{"formula": "Ti7Al6", "sg": "R-3m", "case": "neutral Ti vacancy (14-fold site), 52-atom cell", "xc": "BLYP", "electronic DOS in a window of about ±0.4 eV centered on the Fermi energy [states/eV per atom]": 0.924}
{"formula": "tetragonal Au5Hf3", "sg": "No. 123", "case": "neutral Au_Hf (10-fold site), 32 atoms per supercell", "xc": "PBEsol", "electronic DOS in a window of about ±0.4 eV centered on the Fermi energy [states/eV per atom]": 0.497}
{"formula": "monoclinic CoIr2", "sg": "No. 12", "xc": "HSE06", "electronic DOS in a window of about ±0.4 eV centered on the Fermi energy [states/eV per atom]": 0.611, "spin polarization around the Fermi energy [%]": -2.87, "highest spin magnetic moment among all atomic sites [μ_B]": 2.304}
{"formula": "monoclinic Ga2InB2Sb5", "sg": "No. 8", "xc": "r2SCAN", "electronic DOS in a window of about ±0.4 eV centered on the Fermi energy [states/eV per atom]": 0.104}
{"formula": "V5Al", "sg": "C2/m", "case": "Ta substituting for V (site 2 of 3), 1 in 20", "xc": "HSE06", "electronic DOS in a window of about ±0.4 eV centered on the Fermi energy [states/eV per atom]": 0.626}
{"formula": "L10 CuAu", "case": "Sb_Cu, site fraction 1/16", "xc": "BEEF-vdW", "electronic DOS in a window of about ±0.4 eV centered on the Fermi energy [states/eV per atom]": 0.291}
{"formula": "tetragonal Cu4Pd5", "sg": "No. 139", "xc": "r2SCAN", "electronic DOS in a window of about ±0.4 eV centered on the Fermi energy [states/eV per atom]": 0.869}
{"formula": "RhZn15", "sg": "P312", "case": "neutral Zn vacancy (site 1 of 5), 48-atom cell", "xc": "HSEsol", "electronic DOS in a window of about ±0.4 eV centered on the Fermi energy [states/eV per atom]": 0.211}
{"formula": "ScRu3Sn2", "sg": "P-3m1", "xc": "HSEsol", "remark": "doubtful", "electronic DOS in a window of about ±0.4 eV centered on the Fermi energy [states/eV per atom]": 0.289}
{"formula": "hexagonal Ni6ZrSi4", "sg": "No. 187", "case": "Ge_Si (6-fold site), x_Ge = 25%", "xc": "HSE06", "remark": "doubtful: the average over energy may be far from the value at the Fermi level itself, and can even change the other way", "electronic DOS in a window of about ±0.4 eV centered on the Fermi energy [states/eV per atom]": 0.350}
{"formula": "tetragonal Zn4Cu3La2Mg", "sg": "No. 115", "case": "neutral Cu_Zn (site 3 of 3), 30 atoms per supercell", "xc": "PBEsol", "electronic DOS in a window of about ±0.4 eV centered on the Fermi energy [states/eV per atom]": 0.685}
{"formula": "monoclinic NiPt2HfSi4", "sg": "No. 6", "case": "Ge_Si (next to 2 Ni), site fraction 1/16", "xc": "optB88-vdW", "electronic DOS in a window of about ±0.4 eV centered on the Fermi energy [states/eV per atom]": 0.366}